Sn6SbAs7 [R-3] by DFT-LDA -> spin-fluctuation repulsion μs 0.04
scandium beryllium silicide (ScBeSi) [P6̄m2, hexagonal] by DFT-LDA -> spin-fluctuation repulsion μs 0.09